MoSi2 (molybdenum silicide) (#139), hydrogen trapped by the molybdenum vacancy
functional: r2SCAN+rVV10 on rescaled r2SCAN geometries
remark: not checked against measurements
common logarithm of the vacancy content per matrix atom that puts half of the H in H–vacancy complexes at 100 °C: -9.8
common logarithm of the vacancy content per matrix atom that puts half of the H in H–vacancy complexes at 400 °C: -5.7
common logarithm of the vacancy content per matrix atom that puts half of the H in H–vacancy complexes at 800 °C: -3.8